Compound, Space group, Case, Theory, Remark, γ_surf [J/m2]
ZrCoGe, "Pnma, #62", "(010)-oriented surface, 5.8 Å film", optPBE-vdW, doubtful: it includes the strain energy of another functional's geometry, 2.06